DFT results

quartz (silica) (space group No. 154), C_{Si}-Ga_{Si}, charge -1, C1 symmetry, local vibrational mode: the 5th highest of 5, in a phonon gap
functional: r²SCAN
remark: may lie within the host's longitudinal optical band
angle of the motion from the c axis (for the defect's C): 61 degrees

a 2-atom Ru cluster on bare RuO2(110), unreacted with the surface
functional: RPBE
remark: the same calculation in r2SCAN+rVV10 missed its lab check; rests on an intact structure that is metastable against reacting with the surface; the slab's magnetism may be an artefact
energy of the heaped or upright form less the flat-lying form: 1.29 eV

ditantalum nitride (Ta2N) (space group No. 162), Si_{Ta}
functional: r²SCAN
Bader charge of Si: -0.04 e
magnetic moment of Si: 0.0 μB
relaxation volume: -1.0 Å³
shortest Si-N distance: 2.00 Å

amorphous multicomponent oxide with In, Ga and Zn cations in a mole ratio of 2:2:1, In atom (bonded to 6 O; 3.49 Å from the defect) at interstitial H (charge -1; as H on metal; nearest metals In at 1.9 Å, In at 2.0 Å, Ga at 2.6 Å, Ga at 3.1 Å and In at 3.1 Å)
functional: r²SCAN
remark: not checked against measurements; a learned potential made the glass; usually not the lowest form at this charge; without the cell's charged background, about 0.2 eV higher per unit of positive charge; with the core hole its sign may differ
initial-state In 1s binding-energy shift (relative to its element's mean in the defect-free film): -0.38 eV
initial-state In 1s binding-energy shift (relative to the same atom without the defect): -0.56 eV

GaH(NH2)⁺ formation via neutral loss of NH2 from GaH(NH2)2⁺ in the gas phase
functional: ωB97M-V//ωB97X-D3(BJ)
remark: not checked against measurements
dissociation energy at 0 K: 1.70 eV

silicon (100) surface, 2×1 dimer reconstruction, with one hydrogen atom on each dimer atom, reaction Mo(MeCp)(CO)2(NO) → Mo(MeCp)(CO)(NO)* + CO (Mo(MeCp)(CO)2(NO) = dicarbonyl(methylcyclopentadienyl)(nitrosyl)molybdenum), slab cell with a surface area of 1.18 nm²
functional: optB88-vdW//r²SCAN+rVV10
remark: r2SCAN+rVV10 missed its lab check on barriers
activation barrier (from the adsorbed state): 1.52 eV
transition-state energy (relative to the separated reactants): 0.79 eV

polar orthorhombic (Pca21) ZrO2 with Sr on 3.12% of the cation sites and compensating vacancies on 1.56% of the O sites, (111) film at -2% biaxial strain, one quasi-random Zr31SrO63 cell
functional: r²SCAN+rVV10
mean Born effective charge of Sr: 2.67 e
mean Born effective charge of Zr: 5.35 e
mean Born effective charge of O: -2.67 e

ordered Hf0.5Zr0.5O2 (space group No. 7), Ge_{Hf}, polar orthorhombic phase, Hf and Zr in alternate (001) planes, charge -2, atom: Ge with 5 O at 1.96 to 2.54 Å, part of the defect
functional: r²SCAN
Bader charge of Ge (ground state): 1.41 e

β-silicon nitride (space group No. 176), O_{i}, charge -1, spin 1/2, about Cs symmetry, nucleus: Si with 1 O at 1.76 Å and 4 N at 1.77 to 1.92 Å, 1.76 Å from the atom with the most spin
functional: DD-PBE0 on HSE06 geometries
remark: this charge is never the stable one
net spin on the atom (in its Voronoi cell): -0.011 electrons

zinc-blende Ge0.5Si0.5, Ga_{Si}, ordered cell, defect charge -1, scattering by free carriers not included
functional: HSE06 (partly with r²SCAN force constants) + T-matrix and Boltzmann transport
remark: the same calculation in r2SCAN missed its lab check on dopants that give free carriers; the real, disordered material conducts heat much less well
lattice thermal conductivity at 300 K (1e17 defects/cm³): 133 W/(m K)
lattice thermal conductivity at 300 K (1e18 defects/cm³): 131 W/(m K)
lattice thermal conductivity at 300 K (1e19 defects/cm³): 117 W/(m K)
lattice thermal conductivity at 300 K (1e20 defects/cm³): 74.7 W/(m K)
lattice thermal conductivity at 300 K (1e21 defects/cm³): 33.1 W/(m K)

the gas-phase dissociative ionization e⁻ + SiMe3(NH2) → SiMe2(NH2)⁺ + CH3 + 2 e⁻
functional: B2GP-PLYP-D3(BJ)//ωB97X-D3(BJ)
remark: not checked against measurements
thermochemical threshold energy at 0 K: 9.43 eV

gas-phase dissociation Ni(MeCp)2 → Ni(MeCp) + MeCp
functional: B2GP-PLYP-D3(BJ)//ωB97X-D3(BJ)
remark: not checked against measurements
bond dissociation energy at 0 K: 3.06 eV

gaseous BN, name: boron mononitride
functional: ωB97X-D3(BJ)
B-N distance: 1.318 Å

BO* dissociation to B* and O* on the W(110) surface
functional: harmonic transition-state theory on RPBE//rev-vdW-DF2
log10 of the forward rate constant in s⁻¹ (200 °C): 1.6
log10 of the forward rate constant in s⁻¹ (300 °C): 3.5
log10 of the forward rate constant in s⁻¹ (400 °C): 4.9
log10 of the backward rate constant in s⁻¹ (300 °C, per site at unit coverages): 0.4

reaction IrO(MeCp)* → IrO* + (MeCp)* on Ir(211)
functional: RPBE//rev-vdW-DF2
remark: this method puts whole depositions too far uphill
reaction energy (each species adsorbed separately): -1.24 eV

a single Mo adatom on two layers of pseudomorphic Ag on Ru(0001)
functional: r²SCAN+rVV10
remark: a lower site may have been missed; the adatom is metastable, as it's lower once it enters or rearranges the surface; the added element's arrangement is assumed
distance to the nearest Ag atom (at its lowest site): 2.80 Å
height above the clean surface's outermost atom (at its lowest site): 2.26 Å
Bader charge (at its lowest site): 0.43 e
magnitude of its Hirshfeld spin moment (at its lowest site): 4.53 μB